Simulation summary

Q: What does r2SCAN-D4//ωB97X-D3(BJ) give for the gas-phase dissociative ionization e⁻ + LaH(vinyl)2 → LaH(vinyl)⁺ + C2H3 + 2 e⁻ (remark: not checked against measurements)?
A: The thermodynamic energy threshold E_thr at 0 K is 8.36 eV.

Q: What does DFT-PBEsol give for polar orthorhombic (Pca21) HfO2 with Sr on 3.12% of the cation sites and compensating vacancies on 1.56% of the O sites ((111) film at -1% biaxial strain, one quasi-random Hf31SrO63 cell, lowest unconstrained path found for polarization reversal in 32 formula units) (remark: not checked against measurements)?
A: The energy barrier to polarisation reversal, ΔEb is 35.7 meV per formula unit.